DFT results

Compound  Symmetry  Case  Method  Surface energy [J/m²]
Mn₈Ca₆Na₂H₃Si₁₅BO₄₅ (010)  P1  -  r²SCAN+U  0.77
VSr₂O₄I (100)  Pbcm  -  DFT-r2SCAN  0.36
yttrium bismuth oxide YBiO₄  P2/c  (11-1) face  DFT-r2SCAN  0.88
PbP₂N₄ (110)  Pna2₁  -  r²SCAN+rVV10  1.18